DFT results

formula	symmetry	system	method	remark	result
V3Mo8	C2/m, monoclinic	substitutional Nb on the vanadium site (site 2 of 2), 1/9 substitution	HSE06	-	DOS near EF (about ±0.4 eV) 0.436 states/eV per atom
TiIrCuAl	F-43m, cubic	-	PBEsol	without LO-TO splitting	highest-frequency Γ mode without LO–TO splitting 305 cm^-1